First-principles data

thermal ALD of iridium from (ethylcyclopentadienyl)(1,3-cyclohexadiene)iridium(I) and HCOOH on Ir(111), doses: 10 Pa for 2 s then 100 Pa for 10 s, with 5 s purges, chd: 1,3-cyclohexadiene / a mean-field microkinetic model on optB88-vdW//rev-vdW-DF2 (worse than guessing on published processes) (remark: this model missed its lab check; the model has no sink for the precursor's carbon, so any that stays limits growth; no growth of Ir, with solid C favoured; that may be false, as this functional puts deposition too far uphill; not yet steady) / net Ir growth per cycle (100 °C): 0.0057 atoms/nm²
AB-type thermal ALD of IrSi (A = IrCp(C2H4)2, B = SiH₂I₂) on Si-terminated IrSi(011) (cell axes b < a < c), doses: 10 Pa for 2 s then 100 Pa for 10 s, with 5 s purges / a mean-field microkinetic model on optB88-vdW//rev-vdW-DF2 (worse than guessing on published processes) (remark: this model missed its lab check; growth from the precursor alone may be false; the model has no sink for the precursor's carbon, so any that stays limits growth; some by-products' volatility is assumed; no growth of IrSi, with solid SiC favoured; that may be false, as this functional puts deposition too far uphill) / net Ir growth per cycle (100 °C): 0.00 atoms/nm² / net Si growth per cycle (100 °C): 0.00 atoms/nm² / net Ir growth per cycle (200 °C): 0.00 atoms/nm² / net Si growth per cycle (200 °C): 0.00 atoms/nm²